Computed values

formula  space group  system  functional  static relative permittivity
KHS  P2₁/m, #11  under biaxial strain of +2.4% in the (001) plane, other dimensions fixed  PBEsol  7
BaSeBr  Immm, #71  -3% uniaxial deformation along [010]  PBEsol  7